First-principles data

Q: What does transition-state theory on rev-vdW-DF2//r2SCAN+rVV10 give for the reaction Ru(dmbd)(CO)3 → Ru(dmbd)(CO)2* + CO (Ru(dmbd)(CO)3 = tricarbonyl(2,3-dimethylbutadiene)ruthenium) at a full inhibitor layer of trimethoxy(propyl)silane (bound by Si(nPr)(OMe)3 + H* → SiC5H13O2* + CH4O; 2.8 per nm²) on amorphous SiO2 with 4.1 OH per nm² (1.45 nm² cell, gas at 10 Pa) (remark: not checked against measurements; from a constrained structure, not a true saddle; one patch of a glass that a learned potential made; the final products' energy is unknown; the slab has a lower form; with estimated vibrations)?
A: The lg(r_net / s⁻¹) per site, competing pathways excluded, T = 150 °C is -59.7, the lg(r_net / s⁻¹) per site, competing pathways excluded, T = 250 °C is -49.0 and the lg(r_net / s⁻¹) per site, competing pathways excluded, T = 350 °C is -41.7.